Simulation summary

ammonia borane (NH3BH3) (space group Cmc21) was studied in r²SCAN+rVV10, where its electric field gradient Vzz at N equals -2.75 ×10²¹ V/m², its asymmetry parameter of the electric field gradient at N equals 0.00, its modulus of the nitrogen nuclear quadrupole coupling e²Qq/h equals 1.36 MHz, its highest zero-field quadrupole resonance frequency of the N nuclei equals 1.02 MHz, its electric field gradient Vzz at B equals 1.45 ×10²¹ V/m² and its asymmetry parameter of the electric field gradient at B equals 0.13.
Within r2SCAN, ZrTa5C5 (space group C2/m) is found to have an electric field gradient Vzz at Zr of 1.75 ×10²¹ V/m², an asymmetry parameter of the electric field gradient at Zr of 0.13, a modulus of the zirconium nuclear quadrupole coupling e²Qq/h of 7.43 MHz and a highest zero-field quadrupole resonance frequency of the Zr nuclei of 2.22 MHz.
Within r2SCAN, Pd6AgAu3 (space group P21/m) is found to have an electric field gradient Vzz at Ag of -1.88 ×10²¹ V/m² and an asymmetry parameter of the electric field gradient at Ag of 0.97.
Within r²SCAN+U, Li2AcUF8 (space group I-4) is found to have an electric field gradient Vzz at Ac of -21.6 ×10²¹ V/m² and an asymmetry parameter of the electric field gradient at Ac of 0.10.
Within r²SCAN+rVV10, KGdCl4 (space group P-1) is found to have an electric field gradient Vzz at K of -0.76 ×10²¹ V/m², an asymmetry parameter of the electric field gradient at K of 0.78, a modulus of the potassium nuclear quadrupole coupling e²Qq/h of 1.11 MHz, a highest zero-field quadrupole resonance frequency of the K nuclei of 0.611 MHz, an electric field gradient Vzz at Gd of -9.81 ×10²¹ V/m² and an asymmetry parameter of the electric field gradient at Gd of 0.79.
La2Pd5 (space group Cccm) was studied in r2SCAN, where its electric field gradient Vzz at La equals -9.81 ×10²¹ V/m², its asymmetry parameter of the electric field gradient at La equals 0.91, its modulus of the lanthanum nuclear quadrupole coupling e²Qq/h equals 48.9 MHz and its highest zero-field quadrupole resonance frequency of the La nuclei equals 9.53 MHz.
TaNb2Te4S2 (space group P3m1) was studied in r²SCAN+rVV10, where its electric field gradient Vzz at Ta equals -12.8 ×10²¹ V/m², its asymmetry parameter of the electric field gradient at Ta equals 0.00, its modulus of the tantalum nuclear quadrupole coupling e²Qq/h equals 984 MHz and its highest zero-field quadrupole resonance frequency of the Ta nuclei equals 211 MHz.
Within r2SCAN, GaV4S8 (space group F-43m) is found to have an electric field gradient Vzz at Ga of 0.00 ×10²¹ V/m², an electric field gradient Vzz at V of -0.28 ×10²¹ V/m², an asymmetry parameter of the electric field gradient at V of 0.00, a modulus of the vanadium nuclear quadrupole coupling e²Qq/h of 0.352 MHz and a highest zero-field quadrupole resonance frequency of the V nuclei of 0.075 MHz.
Within r²SCAN+rVV10, C15H13ClN4O4 (space group P-1) is found to have an electric field gradient Vzz at Cl of 0.88 ×10²¹ V/m², an asymmetry parameter of the electric field gradient at Cl of 0.36, a modulus of the chlorine nuclear quadrupole coupling e²Qq/h of 1.74 MHz and a highest zero-field quadrupole resonance frequency of the Cl nuclei of 0.889 MHz.
Within r2SCAN, Ag6AuGe (space group Amm2) is found to have an electric field gradient Vzz at Ge of 1.46 ×10²¹ V/m², an asymmetry parameter of the electric field gradient at Ge of 0.46, a modulus of the germanium nuclear quadrupole coupling e²Qq/h of 6.93 MHz and a highest zero-field quadrupole resonance frequency of the Ge nuclei of 1.13 MHz.
Within r2SCAN, Sc4NiC2Bi (space group P-6m2) is found to have an electric field gradient Vzz at Ni of 7.96 ×10²¹ V/m², an asymmetry parameter of the electric field gradient at Ni of 0.00, a modulus of the nickel nuclear quadrupole coupling e²Qq/h of 31.2 MHz, a highest zero-field quadrupole resonance frequency of the Ni nuclei of 15.6 MHz, an electric field gradient Vzz at C of 0.73 ×10²¹ V/m² and an asymmetry parameter of the electric field gradient at C of 0.00.
Within r2SCAN, Cs2RbFe(CN)6 (space group P21/c) is found to have an electric field gradient Vzz at Cs of -3.48 ×10²¹ V/m², an asymmetry parameter of the electric field gradient at Cs of 0.86, a modulus of the cesium nuclear quadrupole coupling e²Qq/h of 0.288 MHz, a highest zero-field quadrupole resonance frequency of the Cs nuclei of 0.057 MHz, an electric field gradient Vzz at Rb of -1.73 ×10²¹ V/m² and an asymmetry parameter of the electric field gradient at Rb of 0.89.